1. MnTa$_2$Ti (No. 123): AM05 density of states within about 0.2 eV of the Fermi level 1.034 states/eV per atom, mean Fermi velocity 3.777 10⁵ m/s
2. Mo$_2$P$_3$ (No. 187), (0001) biaxial strain, ε = +0.75%: r²SCAN density of states within about 0.2 eV of the Fermi level 0.189 states/eV per atom, energy relative to the unstrained cell 1.566 meV/atom, mean in-plane stress, positive in tension 2.087 GPa
3. Al$_4$InPt$_5$ (No. 123): r2SCAN+SOC density of states within about 0.2 eV of the Fermi level 0.280 states/eV per atom
4. Al$_2$V$_3$HfC$_2$ (No. 156): mBEEF density of states within about 0.2 eV of the Fermi level 0.511 states/eV per atom
5. SnHgYb (No. 186), (0001) biaxial strain, ε = -1%: r2SCAN+SOC (remark: doubtful) density of states within about 0.2 eV of the Fermi level 2.463 states/eV per atom
6. MoMnTa$_8$ (No. 2), pressure: 10 GPa: optB88-vdW density of states within about 0.2 eV of the Fermi level 0.886 states/eV per atom
7. GaCu$_2$ (No. 164): MS-PBEl (remark: doubtful: this method may have relaxed the cell to another structure than the given one) density of states within about 0.2 eV of the Fermi level 0.192 states/eV per atom
8. WVGe$_2$Si$_2$ (No. 12), keeping the TaWGe$_2$Si$_2$ lattice: GGA-PBEsol density of states within about 0.2 eV of the Fermi level 0.378 states/eV per atom, Drude plasma energy (mean over directions) 3.575 eV, resistivity times mean free path, ρλ (mean over directions) 17.30 10⁻¹⁶ Ω m²
9. Ga$_2$CuPt$_4$Y (No. 123): HSE06 density of states within about 0.2 eV of the Fermi level 0.285 states/eV per atom
10. Hf$_3$MgAs$_4$ (No. 221): GGA-PBEsol density of states within about 0.2 eV of the Fermi level 0.309 states/eV per atom, shear modulus (Hill average) 67.53 GPa, Young's modulus (Hill average) 169.9 GPa, elastic constant C11 283.9 GPa, elastic constant C12 33.45 GPa, elastic constant C44 43.51 GPa
11. CuAl2-type In$_2$Ag: HISS density of states within about 0.2 eV of the Fermi level 0.305 states/eV per atom
12. Al$_4$YZn (No. 71): SG4 density of states within about 0.2 eV of the Fermi level 0.346 states/eV per atom
13. WNb$_3$B$_4$ (No. 8): optB88-vdW density of states within about 0.2 eV of the Fermi level 0.295 states/eV per atom
14. Ti3S2Te4 (P3m1), at 2 GPa: HISS density of states within about 0.2 eV of the Fermi level 0.202 states/eV per atom
15. CuPt$_2$W (No. 123): r²SCAN density of states within about 0.2 eV of the Fermi level 0.437 states/eV per atom, mean Fermi velocity 5.722 10⁵ m/s
16. rock-salt ScS (No. 225), -0.75% uniaxial strain parallel to [001]: rev-vdW-DF2 density of states within about 0.2 eV of the Fermi level 0.512 states/eV per atom, mean Fermi velocity 7.453 10⁵ m/s, energy relative to the unstrained cell 0.807 meV/atom, uniaxial stress, positive in tension -2.106 GPa